* YPSe3S (P-1), F on Se's site, site 2i at 0.08 0.04 0.73: HSE06 E(+/0) - E_VBM 0.84 eV, E_CBM - E(+/0) 1.31 eV, E(0/-) - E_VBM 1.23 eV, E_CBM - E(0/-) 0.92 eV
* chalcopyrite BeSiN2 (I-42d), interstitial N: DD-RSH-CAM (remark: further charges may be stable) E(3+/2+) - E_VBM 0.09 eV, E_CBM - E(3+/2+) 5.72 eV, E(2+/+) - E_VBM 1.14 eV, E_CBM - E(2+/+) 4.67 eV, E(+/0) - E_VBM 3.10 eV, E_CBM - E(+/0) 2.71 eV